First-principles data

| Formula | Space group | Theory | Density of states at the Fermi level [per eV per atom] |
|---|---|---|---|
| Hf2SnP (hafnium tin phosphide) | #194 | DFT (r2SCAN) | 0.71 |
| Ca3Cu6As5 (calcium copper arsenide) | #59 | DFT (r2SCAN) | 0.28 |
| intermetallic Sr4Ag3Bi8 | #115 | r2SCAN+rVV10 | 0.57 |
| BaMg2Au2Sn2 | R-3m | DFT (r2SCAN) | 0.26 |